r²SCAN ΔSCF on r²SCAN+rVV10 geometries run on hydroxylated rutile-phase SnO2(110) with 4.7 on-top OH and 4.7 bridging OH per square nanometre, surface O atom (bonded to 2 Sn, and to Zn of the adsorbate; 0.7 Å below the adsorbate-free surface's top heavy atom) beside the adsorbed product of the step O-H* + ZnEt2 → O-ZnEt* + C2H6, 0.78 nm⁻² coverage (remark: its lab check passed, but had no case like this; the product may have lower forms) finished: E_B(O 1s) (adsorbate-free surface E_vac = 0, calibrated to one experimental line) = 535.78 eV, O 1s core-level shift with respect to the substrate line = -0.23 eV, O 1s CLS in the initial-state approximation, relative to the substrate peak = -0.31 eV, final-state component of the O 1s CLS (referenced to the substrate line) = 0.08 eV
r²SCAN ΔSCF on r²SCAN+rVV10 geometries run on α-cristobalite SiO2(101) surface with 4.9 single silanol groups per nm², surface O atom (bonded to H and Si, and to La of the adsorbate; level with the adsorbate-free surface's top heavy atom) beside the adsorbed product of the step O-La(C5H5)2* + O3 → O-La(C5H5)(C5H5O3)* (earlier: LaCp3 binds at O-H and loses Cp as CpH), 0.61 nm⁻² coverage (remark: its lab check passed, but had no case like this; the product may have lower forms) finished: E_B(O 1s) (adsorbate-free surface E_vac = 0, calibrated to one experimental line) = 539.12 eV, O 1s core-level shift with respect to the substrate line = 1.15 eV, O 1s CLS in the initial-state approximation, relative to the substrate peak = 0.87 eV, final-state component of the O 1s CLS (referenced to the substrate line) = 0.28 eV
HSE06 ΔSCF on r²SCAN+rVV10 geometries run on (111)-oriented bixbyite In2O3 with a bare surface, O atom (bonded to H and C, and to In of the surface; donating an H bond to O) of intact adsorbed acetylacetone (enol), 0.56 nm⁻² coverage (remark: at best metastable, as a reacted form is lower) finished: E_B(O 1s) (adsorbate-free surface E_vac = 0, calibrated to one experimental line) = 537.36 eV, O 1s core-level shift with respect to the substrate line = 2.46 eV
PBEsol ΔSCF on r²SCAN+rVV10 geometries run on bare Mo(110) slab, O atom (bonded to C and Ru, and to 2 Mo of the surface) of intact adsorbed Ru(acac)3, 0.65 nm⁻² coverage (remark: its lab check passed, but had no case like this; partly dissociated, with a bond stretched by over 18%; at best metastable, as a reacted form is lower) finished: E_B(O 1s) (E_F = 0, calibrated to one experimental line) = 531.96 eV
RPBE ΔSCF on r²SCAN+rVV10 geometries run on pristine (001) facet of C54-type TiSi2, O atom (in C6O5W; bonded to C; O-C 1.14 Å) of reacted W(CO)6 (split into C6O5W (on Si and Ti) and O (on Si and Ti)), 0.64 nm⁻² coverage (remark: its lab check passed, but had no case like this; the thin slab distorts; the surface is metastable, as it has a lower form; other products may be lower) finished: E_B(O 1s) (E_F = 0, calibrated to one experimental line) = 533.18 eV
r²SCAN ΔSCF on r²SCAN+rVV10 geometries run on hydroxylated (-111) surface of monoclinic HfO2 with 2.3 terminal and 2.3 bridging OH groups per nm², surface O atom (bonded to H and Hf, and to Si of the adsorbate; 0.2 Å above the adsorbate-free surface's top heavy atom) beside intact adsorbed SiMe2Cl2, 0.76 nm⁻² coverage (remark: its lab check passed, but had no case like this; partly dissociated, with a bond stretched by over 18%; at best metastable, as a reacted form is lower) finished: E_B(O 1s) (adsorbate-free surface E_vac = 0, calibrated to one experimental line) = 538.01 eV, O 1s core-level shift with respect to the substrate line = 2.81 eV, O 1s CLS in the initial-state approximation, relative to the substrate peak = 1.59 eV, final-state component of the O 1s CLS (referenced to the substrate line) = 1.22 eV
RPBE ΔSCF on r²SCAN+rVV10 geometries run on bare θ-TaN(0001), ending in Ta, O atom (in C6MoO6; bonded to C, and to 3 Ta of the surface; one of 2 alike) of reacted Mo(CO)6 (split into C5MoO5 (on Ta) and CO (on Ta)), 1.12 nm⁻² coverage (remark: its lab check passed, but had no case like this; the surface is metastable, as it has a lower form; other products may be lower) finished: E_B(O 1s) (E_F = 0, calibrated to one experimental line) = 532.52 eV
r²SCAN ΔSCF on r²SCAN+rVV10 geometries run on a-InGaZnO4 functionalized with OH at 6.9 groups/nm², surface O atom (bonded to Ga and In, and to Zr of the adsorbate; 0.5 Å below the adsorbate-free surface's top heavy atom) beside the adsorbed product of the step O-H* + O-Zr(C5H5)(NMe2)2* → (O)2Zr(C5H5)(NMe2)* + HNMe2 (earlier: ZrCp(NMe2)3 binds at O-H and loses NMe2 as HNMe2), 0.86 nm⁻² coverage (remark: its lab check passed, but had no case like this; one small patch, and a learned potential made the glass; the surface is metastable, as it has a lower form; the product may have lower forms) finished: E_B(O 1s) (adsorbate-free surface E_vac = 0, calibrated to one experimental line) = 535.20 eV, O 1s core-level shift with respect to the substrate line = 0.66 eV, O 1s CLS in the initial-state approximation, relative to the substrate peak = 0.49 eV, final-state component of the O 1s CLS (referenced to the substrate line) = 0.17 eV
r²SCAN ΔSCF on r²SCAN+rVV10 geometries run on clean (-111)-oriented monoclinic ZrO2 surface, surface O atom (bonded to 2 Zr, and to Si of the adsorbate; 0.1 Å above the adsorbate-free surface's top heavy atom) beside reacted SiMe3(OMe) (split into C3H9Si (on O) and CH3O (on Zr)), 0.75 nm⁻² coverage (remark: its lab check passed, but had no case like this; other products may be lower) finished: E_B(O 1s) (adsorbate-free surface E_vac = 0, calibrated to one experimental line) = 535.92 eV, O 1s core-level shift with respect to the substrate line = 0.77 eV, O 1s CLS in the initial-state approximation, relative to the substrate peak = 0.04 eV, final-state component of the O 1s CLS (referenced to the substrate line) = 0.73 eV
r²SCAN ΔSCF on r²SCAN+rVV10 geometries run on hydroxylated w-ZnO(10-10), 3.0 OH_t + 3.0 OH_b + 3.0 H2O per nm², surface O atom (bonded to H and 3 Zn; donating an H bond to O; 1.6 Å below the adsorbate-free surface's top heavy atom) beside reacted MoF6 (turned into F6MoO (with O from the slab, on Zn)), 0.75 nm⁻² coverage (remark: its lab check passed, but had no case like this; other products may be lower) finished: E_B(O 1s) (adsorbate-free surface E_vac = 0, calibrated to one experimental line) = 537.12 eV, O 1s core-level shift with respect to the substrate line = 2.16 eV, O 1s CLS in the initial-state approximation, relative to the substrate peak = 1.23 eV, final-state component of the O 1s CLS (referenced to the substrate line) = 0.93 eV
r²SCAN ΔSCF on r²SCAN+rVV10 geometries run on MgO(100) (clean surface), surface O atom (bonded to 4 Mg, and to C of the adsorbate; 0.5 Å above the adsorbate-free surface's top heavy atom) beside intact adsorbed hexafluoroacetylacetone (enol), 0.71 nm⁻² coverage (remark: its lab check passed, but had no case like this; at best metastable, as a reacted form is lower; a bond of the surface opens) finished: E_B(O 1s) (adsorbate-free surface E_vac = 0, calibrated to one experimental line) = 536.15 eV, O 1s core-level shift with respect to the substrate line = 2.28 eV, O 1s CLS in the initial-state approximation, relative to the substrate peak = 2.27 eV, final-state component of the O 1s CLS (referenced to the substrate line) = 0.01 eV
LAK ΔSCF on r²SCAN geometries run on amorphous SiO2 layer between (001)-oriented TiN electrodes with an additional 1.7 oxygen atoms per square nanometre, O atom (bonded to 2 Si at 1.64 to 1.76 Å and 1 Ti at 2.17 Å; 3.0 Å from the defect's centre; 2.1 Å into the amorphous SiO2 from the electrode's outer plane) at H on O's site (2.0 Å into the amorphous SiO2 from the electrode's outer plane) in a stack (remark: atoms' shifts narrowly missed their lab check; one small model of the interface; the oxide's binding energies are probably too high) finished: O 1s core-electron binding energy (CEBE) from the Fermi level, with one-line calibration to experiment = 532.83 eV
RPBE ΔSCF on r²SCAN+rVV10 geometries run on bare W(110) slab, O atom (bonded to N, and to W of the surface) of intact adsorbed N2O, 0.88 nm⁻² coverage (remark: its lab check passed, but had no case like this; at best metastable, as a reacted form is lower) finished: E_B(O 1s) (E_F = 0, calibrated to one experimental line) = 530.70 eV
r²SCAN ΔSCF on r²SCAN+rVV10 geometries run on H-terminated Si(100)-(2×1) (one H per dimer atom), O atom (in C5H7CuO2; bonded to C and Cu; one of 2 alike) of the adsorbed product of the step Si-H* + Cu(acac)2 → Si-Cu(acac)* + Hacac, 0.85 nm⁻² coverage (remark: its lab check passed, but had no case like this; the product may have lower forms) finished: E_B(O 1s) (adsorbate-free surface E_vac = 0, calibrated to one experimental line) = 535.77 eV
PBEsol ΔSCF on r²SCAN+rVV10 geometries run on hydroxylated β-Ga2O3(010) (5.8 terminal OH/nm², 5.8 bridging OH/nm²), surface O atom (bonded to H, and to O of the adsorbate; 0.2 Å above the adsorbate-free surface's top heavy atom) beside reacted atomic O (turned into HO2 (with OH from the slab, on Ga)), 0.73 nm⁻² coverage (remark: its lab check passed, but had no case like this; other products may be lower; less sure, as electrons probably drifted into a level that the hole pulls down) finished: E_B(O 1s) (adsorbate-free surface E_vac = 0, calibrated to one experimental line) = 538.83 eV, O 1s core-level shift with respect to the substrate line = 3.06 eV
RPBE ΔSCF on r²SCAN+rVV10 geometries run on bare Ta(110) slab, O atom (bonded to C, and to 3 Ta of the surface; one of 4 alike) of intact adsorbed Mo(CO)6, 0.81 nm⁻² coverage (remark: its lab check passed, but had no case like this) finished: E_B(O 1s) (E_F = 0, calibrated to one experimental line) = 532.21 eV
PBEsol ΔSCF on r²SCAN+rVV10 geometries run on bare hexagonal La2O3(0001) surface, surface O atom (bonded to 2 La, and to C of the adsorbate; 1.6 Å above the adsorbate-free surface's top heavy atom) beside reacted hexafluorobutadiene (split into 3 × F (on La) and C4F3 (on La and O)), 0.83 nm⁻² coverage (remark: its lab check passed, but had no case like this; other products may be lower; a little less sure, as it converged slowly) finished: E_B(O 1s) (adsorbate-free surface E_vac = 0, calibrated to one experimental line) = 537.74 eV
PBEsol ΔSCF on r²SCAN+rVV10 geometries run on clean α-Al2O3(0001) surface, surface O atom (bonded to 2 Al, and to Si of the adsorbate; 0.2 Å above the adsorbate-free surface's top heavy atom; one of 2 alike) beside the adsorbed product of the step SiCl3* → SiCl2* + Cl* (earlier: Si2Cl6 dissociates at its bond to SiCl3; SiCl3 = trichlorosilyl), 0.73 nm⁻² coverage (remark: its lab check passed, but had no case like this; the product may have lower forms) finished: E_B(O 1s) (adsorbate-free surface E_vac = 0, calibrated to one experimental line) = 537.24 eV, O 1s core-level shift with respect to the substrate line = 1.77 eV
r²SCAN ΔSCF on r²SCAN+rVV10 geometries run on bare Pt(111) slab, O atom (in C5O5W; bonded to C; O-C 1.13 Å) of the adsorbed product of the step W(CO)6 → W(CO)5* + CO*, 0.94 nm⁻² coverage (remark: its lab check passed, but had no case like this; the program warned about the relaxation's electronic state; the product may have lower forms; a charge-transfer final state, so the main line may lie higher) finished: E_B(O 1s) (E_F = 0, calibrated to one experimental line) = 532.66 eV
HSE06 ΔSCF on r²SCAN+rVV10 geometries run on H-terminated Ge(100)-(2×1) (one H per dimer atom), O atom (in O2; bonded to O, and to Ge of the surface; one of 2 alike) of reacted O2 (inserted into a surface Ge-Ge bond), 0.78 nm⁻² coverage (remark: other products may be lower; less sure, as electrons probably drifted into a level that the hole pulls down) finished: E_B(O 1s) (adsorbate-free surface E_vac = 0, calibrated to one experimental line) = 535.96 eV
PBEsol ΔSCF on r²SCAN+rVV10 geometries run on bare Ag(111) slab, O atom (in OH; bonded to H, and to 3 Ag of the surface) of the adsorbed product of the step H2O → OH* + H* (H2O dissociates at a bond to H), 0.87 nm⁻² coverage (remark: the product may have lower forms) finished: E_B(O 1s) (E_F = 0, calibrated to one experimental line) = 530.27 eV
PBEsol ΔSCF on r²SCAN+rVV10 geometries run on GaAs(110) (clean surface), O atom (bonded to Ga and As of the surface; accepting an H bond from O) of reacted H2O2 (split into H2O (on Ga) and O (on As and Ga)), 0.74 nm⁻² coverage (remark: its lab check passed, but had no case like this; other products may be lower) finished: E_B(O 1s) (adsorbate-free surface E_vac = 0, calibrated to one experimental line) = 535.29 eV
r²SCAN ΔSCF on r²SCAN+rVV10 geometries run on GaN(10-10) (clean surface), O atom (bonded to O, and to Ga of the surface) of intact adsorbed O2, 1.01 nm⁻² coverage (remark: its lab check passed, but had no case like this; less sure, as electrons probably drifted into a level that the hole pulls down) finished: E_B(O 1s) (adsorbate-free surface E_vac = 0, calibrated to one experimental line) = 535.91 eV
r²SCAN ΔSCF on r²SCAN+rVV10 geometries run on InP(110) (clean surface), O atom (bonded to H and O) of intact adsorbed H2O2, 0.68 nm⁻² coverage (remark: its lab check passed, but had no case like this; at best metastable, as a reacted form is lower; less sure, as electrons probably drifted into a level that the hole pulls down) finished: E_B(O 1s) (adsorbate-free surface E_vac = 0, calibrated to one experimental line) = 537.83 eV
PBEsol ΔSCF on r²SCAN+rVV10 geometries run on β-Si3N4 (0001) facet functionalized with OH at 6.0/nm² and NH at 6.0/nm², surface O atom (bonded to Si, and to Ti of the adsorbate; accepting an H bond from N; 0.1 Å above the adsorbate-free surface's top heavy atom) beside reacted Ti(NMe2)4 (turned into C8H25N4Ti (with H from the slab, on O)), 0.67 nm⁻² coverage (remark: its lab check passed, but had no case like this; the surface is metastable, as it has a lower form; other products may be lower) finished: E_B(O 1s) (adsorbate-free surface E_vac = 0, calibrated to one experimental line) = 535.62 eV
r²SCAN ΔSCF run on W(001)/Hf0.5Zr0.5O2 (orthorhombic)/W(001) + 6.0 O/nm², O atom (bonded to 2 W at 2.02 to 2.12 Å, 1 Zr at 2.17 Å and 1 La at 2.49 Å; bonded to the added La; 1.4 Å outside the electrode's outer plane that the polarization points towards) at La on Zr's site (2.7 Å into the orthorhombic Hf0.5Zr0.5O2 from the electrode's outer plane that the polarization points towards) in a stack (remark: atoms' shifts narrowly missed their lab check; one small model of the interface; the stack has a lower, rebuilt form; includes a wider rearrangement of the stack; the oxide's binding energies are probably too high) finished: O 1s core-electron binding energy (CEBE) from the Fermi level, with one-line calibration to experiment = 530.54 eV
PBEsol ΔSCF on r²SCAN+rVV10 geometries run on bare Rh(111) slab, O atom (in OH; bonded to H, and to 3 Rh of the surface) of the adsorbed product of the step H2O → OH* + H* (H2O dissociates at a bond to H), 1.01 nm⁻² coverage (remark: the product may have lower forms) finished: E_B(O 1s) (E_F = 0, calibrated to one experimental line) = 531.39 eV
PBEsol ΔSCF on r²SCAN+rVV10 geometries run on bare Cu(110) slab, O atom (in OH; bonded to H, and to 2 Cu of the surface) of the adsorbed product of the step H2O → OH* + H* (H2O dissociates at a bond to H), 0.93 nm⁻² coverage (remark: the product may have lower forms) finished: E_B(O 1s) (E_F = 0, calibrated to one experimental line) = 530.58 eV
r²SCAN ΔSCF run on W(110)/m-HfO2(010)/W(110) MIM structure with 5.6 added oxygen atoms per nm², added O atom (bonded to 3 W at 2.07 to 2.19 Å and 2 Hf at 2.28 to 2.78 Å; 1.3 Å outside the electrode's outer plane) at interstitial O (1.3 Å outside the electrode's outer plane) in a stack (remark: atoms' shifts narrowly missed their lab check; one small model of the interface; the oxide's binding energies are probably too high) finished: O 1s core-electron binding energy (CEBE) from the Fermi level, with one-line calibration to experiment = 531.10 eV
PBEsol ΔSCF on r²SCAN+rVV10 geometries run on (2×2)-O_fcc/Ir(111) at θ_O = 0.25, O atom (bonded to C and Ti) of intact adsorbed Ti(OMe)4, 0.98 nm⁻² coverage (remark: its lab check passed, but had no case like this; a bond of the surface opens) finished: E_B(O 1s) (E_F = 0, calibrated to one experimental line) = 531.41 eV
r²SCAN ΔSCF on r²SCAN+rVV10 geometries run on AlN(0001), with OH on three in four of the top Al atoms and H2O on the rest, surface O atom (bonded to 2 H; accepting an H bond from O, donating 2 H bonds to O; 1.5 Å above the adsorbate-free surface's top heavy atom) beside reacted acetic acid (split into C2H3O2 (on Al) and H (on O)), coverage 1.00 per nm² (remark: its lab check passed, but had no case like this; the slab has an unscreened polarization field; the surface is metastable, as it has a lower form; the slab's own field lowers the top's lines by roughly 0.55 eV against the substrate's; other products may be lower) finished: E_B(O 1s) (adsorbate-free surface E_vac = 0, calibrated to one experimental line) = 537.53 eV
r²SCAN ΔSCF on r²SCAN+rVV10 geometries run on bare Co(0001) slab, O atom (bonded to N, and to Co of the surface) of intact adsorbed N2O, 1.19 nm⁻² coverage (remark: at best metastable, as a reacted form is lower) finished: E_B(O 1s) (E_F = 0, calibrated to one experimental line) = 530.10 eV